Calculated properties

WMoSe3Te, ultrathin sheet by DFT-r2SCAN (remark: doubtful) -> electron affinity 3.6 eV
hexagonal Sn3Mn6YSiGe2 (P-6m2) by PW91 -> DOS within ~0.4 eV of EF 0.546 states/eV per atom, near-EF spin polarization -6.64 %, maximum site-projected spin moment 2.139 Bohr magnetons
orthorhombic GaAlCo2Ag2O6 (Pmm2) by PBE+rVV10L (remark: not the ground state) -> total magnetic moment per atom 0.5 μ_B/atom
monoclinic Ru2O3 (C2/c), point defect F(O) (site 2 of 2), doped with 4.17% fluorine by DFT-PBE -> DOS within ~0.4 eV of EF 0.525 states/eV per atom
(111)-oriented cubic Th3Na surface (Pm-3m), 5.7 Å thick by PET-OMat-S (machine-learned potential) -> specific surface energy 0.7 J m-2
(001)-oriented m-ZrO2 surface, 10.4 Å thick by DFT (LDA) (remark: doubtful: it includes the strain energy of another functional's geometry) -> specific surface energy 1.8 J m-2 [observed: ZrO2 (monoclinic, P21/c): mean surface energy = 3.4 J/m² (surface enthalpy, anhydrous surface, averaged over facets, calorimetry on nanoparticles)]
hexagonal SnAuCe (P63mc), point defect La(Ce), doped with 25% lanthanum by DFT-PBE -> total magnetization of the cell 3.021 Bohr magnetons, maximum site-projected spin moment 0.927 Bohr magnetons
monoclinic Ge4SSe2Te (Pm), neutral point defect V(Se) (site 2 of 2), vs. pure elements, 32 atoms/cell by rVV10 -> E_form 2.2 eV
Ag2Sc, slab model of the (001) surface, ca. 14 Å thick by DFT-PBE -> electron work function 4.4 eV
monoclinic MoW3S6Se2 (Cm) by MACE-MPA-0+D3(BJ) (machine-learned potential) -> lowest optical phonon frequency at Γ (imaginary shown as negative) 79.68 cm⁻¹
Cu3NiAl4 (Im-3m) by DFT-PBE -> ΔHf -0.3 eV atom⁻¹
trigonal SnHf2Te6 (P-3m1), point defect Bi(Sn), 1/4 substitution by PBE+D3(BJ) -> cell length a 3.953 Å, lattice constant c 19.82 Å, average of the 6 shortest interatomic distances from the doping site 3.037 Å, relative change in volume per atom 0.355 %
cubic BaSnO3 (Pm-3m) by DFT (LDA) -> largest normal-mode wavenumber at the simulation cell's Brillouin-zone center 760.4 cm⁻¹
orthorhombic GeSiO4 (Pmn21) by HSE06@PBE -> theoretical minimum vertical band gap 4.861 eV
open-framework Si (Si24) (Cmcm), (001) surface, 12.7 Å film, hydrogen-capped by DFT-HSE06 -> electron affinity 3.6 eV
monoclinic W2NbS3Se3 (Cm), ultrathin sheet, 2-layer slab by PBE+D3(BJ) -> theoretical Eg 0.0 eV
rhombohedral SnZnS2 (R3m), ultrathin sheet, 2-layer slab by DFT (LDA) (remark: doubtful) -> electron affinity 4.5 eV
(11-20)-oriented rhombohedral AlGaPSb surface (R3m), 8.2 Å thick by DFT-PBEsol -> theoretical Eg 0.8 eV
hexagonal ZrN (P63/mmc), neutral point defect V(Zr), Zr-rich limit, 36-atom supercell by DFT-r2SCAN -> E_form 4.2 eV
(11-20)-oriented rhombohedral Ba2N surface (R-3m), 9.8 Å thick by DFT-r2SCAN -> electron work function 2.1 eV
(010)-oriented MoO2-type TcO2 surface, 9.5 Å thick by DFT-r2SCAN -> electron work function 5.7 eV
(110)-oriented alpha′-FeCo surface, 11.9 Å thick by DFT-PBEsol -> total magnetic moment per atom 2.3 μ_B/atom
tetragonal SnSi3 (P-4m2), point defect Bi(Sn), doped with 25% bismuth by DFT-r2SCAN -> theoretical gap between the highest occupied and lowest unoccupied levels 0.000 eV
YTaO4 (P21), N substituting for O (site 2 of 4), 1 in 16 by r²SCAN+D3(BJ)-ATM -> total magnetization of the cell 1 Bohr magnetons, maximum site-projected spin moment 0.591 Bohr magnetons
(11-20)-oriented rhombohedral Ca4SrS5 surface (R-3m), 6.1 Å thick by DFT-r2SCAN -> theoretical Eg 1.9 eV
AlCu (P4/mmm), (110) surface, 11.8 Å film by DFT-PBE -> electron work function 4.5 eV
tetragonal K2Se (I4/mmm), neutral point defect V(Se), in-plane strain: +1.5% biaxial, plane: (001), cell size: 24 atoms, μ_K at the K-rich limit by MACE-MPA-0 (machine-learned potential) (remark: doubtful) -> E_form 0.6 eV
LiInO, slab model of the (110) surface, ca. 9 Å thick, in the ordered crystal's own setting, outermost In sites occupied by Tl by DFT-PBE -> DOS within ~0.2 eV of EF 0.215 states/eV per atom
(110)-oriented Heusler Ru2AlTi surface, 8.5 Å thick by DFT-PBE (remark: doubtful: it includes the strain energy of another functional's geometry) -> specific surface energy 2.3 J m-2
Cu3Ga (P63/mmc) by DFT-PBE (remark: doubtful) -> DOS within ~0.4 eV of EF 0.269 states/eV per atom
hexagonal AlTi (P-6m2), point defect Sc(Ti), 1/18 substitution by DFT-PBEsol -> DOS within ~0.4 eV of EF 1.091 states/eV per atom
(010)-oriented monoclinic Bi2AgS3Br surface (P21/m), 10.0 Å thick by PBE+D3(BJ) -> electron affinity 4.2 eV